First-principles data

| formula | case | functional | remark | Zr 3d5/2 binding energy (referenced to the vacuum level of the adsorbate-free surface, calibrated to one measured line) [eV] |
|---|---|---|---|---|
| hydroxylated m-ZrO2(-111) at a bridging OH coverage of 4.5 nm⁻² | surface Zr atom (bonded to 6 O, and to O of the adsorbate; 1.6 Å below the adsorbate-free surface's top heavy atom) beside adsorbed atomic O, 0.75 nm⁻² coverage | HSE06 ΔSCF on r2SCAN+rVV10 geometries | its lab check passed, but had no case like this; its calibration, in a metal, may not carry over; a bond of the surface opens; less sure for a transition metal in a compound | 186.08 |